{"formula": "PdK₂F₃Cl", "sg": "Amm2, no. 38", "xc": "r2SCAN meta-GGA", "static εr": 5.1}
{"formula": "WV₄Hf", "sg": "F4̄3m, no. 216", "xc": "MACE-MPA-0 (machine-learned potential)", "polycrystalline longitudinal elastic wave velocity vl [km/s]": 5.418, "isotropic aggregate VS [km/s]": 2.655, "Debye temperature from elastic constants [K]": 358.2}
{"formula": "Sn₆STe₅", "sg": "P3̄m1, no. 164", "case": "(101̄0)-plane biaxial strain: -4.5%, cell clamped out of plane", "xc": "PET-OMat-S (machine-learned potential)", "lowest optical phonon frequency at Γ (imaginary shown as negative) [1/cm]": 32.86}
{"formula": "BeAg2TiSe4", "sg": "I-4", "case": "at 2 GPa", "xc": "CAM-B3LYP", "calculated smallest valence-to-conduction band gap at the same k-point [eV]": 5.123}
{"formula": "ZrHfCSe", "sg": "P6₃mc, no. 186", "xc": "LDA+SOC", "calculated bandgap [eV]": 0.00}
{"formula": "L10 PdNi", "xc": "PET-OMat-S (machine-learned potential)", "elastic constant C44 [GPa]": 102.7, "isotropic Poisson ratio (VRH)": 0.333, "polycrystalline longitudinal elastic wave velocity vl [km/s]": 5.025, "isotropic aggregate VS [km/s]": 2.513, "Debye temperature from elastic constants [K]": 355.4}
{"formula": "Ru₇PdSi₄", "sg": "I4̄2m, no. 121", "xc": "r2SCAN meta-GGA", "calculated bandgap [eV]": 0.00}
{"formula": "InCdTlCl₆", "sg": "P312, no. 149", "xc": "GGA-PBEsol", "E_form [eV per atom]": -1.14}
{"formula": "Co₂Mo", "sg": "Fd3̄m, no. 227", "xc": "SevenNet-0 (machine-learned potential)", "bulk modulus B [GPa]": 266}
{"formula": "MgNi4Sb", "sg": "F-43m", "xc": "PET-OMat-S (machine-learned potential)", "G_VRH [GPa]": 45.78, "Hill-averaged Young's modulus [GPa]": 122.6, "elastic constant C11 [GPa]": 173.2, "elastic constant C12 [GPa]": 103.6, "elastic constant C44 [GPa]": 54.98, "isotropic Poisson ratio (VRH)": 0.339}
{"formula": "RuGe", "sg": "P6/mmm", "xc": "GGA-PBEsol", "density of states N(E) averaged over approximately EF ± 0.2 eV [states/eV per atom]": 1.202}
{"formula": "ZrIrP", "sg": "F-43m", "xc": "GGA-PBEsol", "lowest optical phonon frequency at Γ (imaginary shown as negative) [1/cm]": 205.6, "linear birefringence (e-ray index minus o-ray index)": 0.000}